formula  system  theory  remark  IR intensity per cell from the dynamic dipole normal to the surface [km/mol]
OH-terminated α-cristobalite SiO$_2$(101) with 4.9 single Si-OH groups per nm²  band of the umbrella of CH3 bonded to Al (4 modes per cell) at the reacting site after the step O-SiMe3* + Al2Me6 → O-Al2Me5* + SiMe4 (earlier: SiMe3(NMe2) binds at O-H and loses NMe2 as HNMe2), 1.6 nm² cell  r2SCAN+rVV10  not checked against measurements; the product may have lower forms  31